DFT results

Formula & Case & Theory & Shortest Hf-Mo distance [angstrom] & E_def(sheet) [eV] \\
\hline
single Hf atom on freestanding monolayer 1H-MoS2 with an O_S substitutional defect in the upper face & at the first-order saddle point of the penetration path & r²SCAN+rVV10 & 2.54 & 8.48 \\